An O atom (bonded to 1 In, 2 Ga and 1 Zn; 2.73 Å from the defect) at an O vacancy holding two H (charge 0; as two H on metals; the missing O was bonded to 2 In, 1 Ga and 1 Zn; nearest metals In at 2.1 Å, Zn at 2.2 Å, Ga at 2.3 Å, In at 2.6 Å and Zn at 3.0 Å) in amorphous InGaZnO4 was studied in DFT (r2SCAN) (remark: such values missed their lab check; a learned potential made the glass), where its ¹⁷O C_Q equals -2.97 MHz and its asymmetry parameter η of the electric field gradient tensor equals 0.70.